First-principles data

Task: estimate the r2SCAN+rVV10 result for K2Lu2GeSe5 (space group R3m).
Answer: net magnetic moment 0.00 μB/atom